Calculated properties

- cadmoselite (CdSe), Si_Se: DD-RSH-CAM (remark: a further charge may be stable) maximum stable charge state, q_max 4 e, lowest stable net charge -1 e
- the gas-phase dissociation HfCpF2 → HfCpF + F: PBE0-D3(BJ)//ωB97X-D3(BJ) (remark: not checked against measurements) D_0 6.68 eV
- TiN (Fm-3m), Fe on Ti's site at the top of the slip by 1/2[1-10] on (110): r2SCAN m_Fe at the fault-plane nearest site 3.08 μB, magnetic moment of the iron atom at a site remote from the fault plane 3.30 μB
- CFC(O)CCO adsorbed on Cu(111): rev-vdW-DF2 shortest adsorbate-to-substrate C–Cu bond distance 1.98 Å, longest intra-adsorbate O-C bond length 1.22 Å, largest C-C bond length inside the adsorbate 1.52 Å, r(C–F) within the adsorbate 1.38 Å
- (0001)-oriented wurtzite Al0.67Sc0.33N between short-circuited titanium-terminated TiN(111) electrodes, single-domain film of 12 cation layers, zigzag-chain ordering of the minority cation, abrupt interfaces, rocksalt TiN coherently strained to the film: LDA on r2SCAN+rVV10 geometries (remark: the same calculation in r2SCAN+rVV10 missed its lab check; the electrode is strained by up to 5.6%; includes any change in the interface's bonding) change in the interfacial barrier EC − EF on ferroelectric switching (P away from minus toward the electrode) -0.93 eV
- HfCp(NMe2)3 adsorbed on Mo(110), with half a layer of O in threefold hollows (2×1), coverage 0.89 per nm², reacted: split into HfC9H17N2 (on Mo and O) and C2H6N (on Mo), 1 Hf-N bond opened: vdW-DF2 (remark: not checked against measurements; other products may be lower) energy change on reactive adsorption of the gas-phase molecule (negative if exothermic) -1.98 eV
- RuO2* → RuO* + O* on Ru(0001) precovered with 3.9 O/nm², slab cell with a surface area of 1.02 nm²: RPBE//rev-vdW-DF2 (remark: the layer rearranges into a higher form than its reference, and a lower one may exist) activation energy (Ea) relative to the adsorbed reactant state 0.62 eV, reverse activation energy relative to the separately adsorbed products 0.60 eV
- 1T-HfS2 (P-3m1), N on S's site, with the pure elements as reservoirs: HSE06 (remark: not checked against measurements) midgap formation energy 1.25 eV, most stable charge state with the Fermi level at midgap -1 e, formation energy at the VBM for charge state -1 2.17 eV
- Si self-diffusion along the Σ5 (210)[001] symmetric tilt grain boundary in diamond-cubic Si, charge 0: DD-PBE0 (remark: not checked against measurements) silicon vacancy formation energy 2.02 eV, SIA formation energy of Si 2.57 eV
- adlayer of CuCp on Al-terminated θ-CuAl2(001), slab cell with a surface area of 1.46 nm²: rev-vdW-DF2 (remark: not checked against measurements) average formation energy per adsorbate at a coverage of 0.7 nm⁻², relative to bulk Cu and gas-phase CH4 and H2 5.38 eV, average formation energy per adsorbate at a coverage of 1.4 nm⁻², relative to bulk Cu and gas-phase CH4 and H2 5.37 eV, average formation energy per adsorbate at a coverage of 2.1 nm⁻², relative to bulk Cu and gas-phase CH4 and H2 5.34 eV, average formation energy per adsorbate at a coverage of 2.7 nm⁻², relative to bulk Cu and gas-phase CH4 and H2 5.33 eV, average formation energy per adsorbate at a coverage of 3.4 nm⁻², relative to bulk Cu and gas-phase CH4 and H2 5.46 eV, average formation energy per adsorbate at a coverage of 4.1 nm⁻², relative to bulk Cu and gas-phase CH4 and H2 5.58 eV
- an extra Zr atom in amorphous TaN, relaxed from the largest voids, mean over sites: r2SCAN (remark: not checked against measurements; a learned potential made the glass) heat of solution relative to bulk Zr -1.12 eV
- AlMe3 adsorbed on bare α-Al2O3(0001), not dissociated, surface concentration 0.73E14 cm-2: RPA@PBEsol//r2SCAN+rVV10 (remark: not checked against measurements; counts from the monomer, though the vapour can be largely dimers; at best metastable, as a reacted form is lower in r2SCAN+rVV10) electronic adsorption energy ΔE_ads, exothermic negative -3.43 eV